In experiments on CSi (3C, F-43m) at ambient pressure, the smallest direct gap is 6.0 eV (298 K). We ran DFT-PBE on 4H-CSi (at 3 GPa) and found that its calculated smallest direct gap is 3.527 eV.